{"compound": "Cu (copper)", "space_group": "Fm-3m, cubic", "system": "(100) cleavage with La replacing Cu atoms at the fracture plane, 3.92 La atoms/nm² (1 per 4 primitive surface cells), charge-neutral supercell, cleaved between atomic layers 1.79 Å apart", "method": "DFT-r2SCAN", "traction (at a rigid opening of 0.25 Å) [GPa]": 11.6, "traction (at a rigid opening of 0.45 Å) [GPa]": 15.2, "traction (at a rigid opening of 0.65 Å) [GPa]": 16.0, "traction (at a rigid opening of 0.9 Å) [GPa]": 14.7, "traction (at a rigid opening of 1.4 Å) [GPa]": 9.80, "traction (at a rigid opening of 2.2 Å) [GPa]": 3.91}
{"compound": "Mg", "space_group": "P63/mmc", "system": "cleavage on the (11-20) plane, cut between atomic planes 1.59 Å apart", "method": "DFT-r2SCAN", "traction (at a rigid opening of 1.4 Å) [GPa]": 6.66, "traction (at a rigid opening of 1.9 Å) [GPa]": 4.54, "traction (at a rigid opening of 2.6 Å) [GPa]": 2.34, "traction (at a rigid opening of 3.6 Å) [GPa]": 0.88}
{"compound": "TiN", "space_group": "Fm-3m", "system": "cleavage through a sheet of Cl on N sites in the (100) plane, 2.79 Cl per nm² or 1 per 4 primitive cells of the plane, neutral cell, cut between atomic planes 2.12 Å apart, with Ti and N outermost on both sides", "method": "DFT-r2SCAN", "traction (at a rigid opening of 0.25 Å) [GPa]": 24.2, "traction (at a rigid opening of 0.37 Å) [GPa]": 26.1, "traction (at a rigid opening of 0.45 Å) [GPa]": 25.7, "traction (at a rigid opening of 0.65 Å) [GPa]": 21.6, "traction (at a rigid opening of 0.9 Å) [GPa]": 15.1, "traction (at a rigid opening of 1.4 Å) [GPa]": 6.63}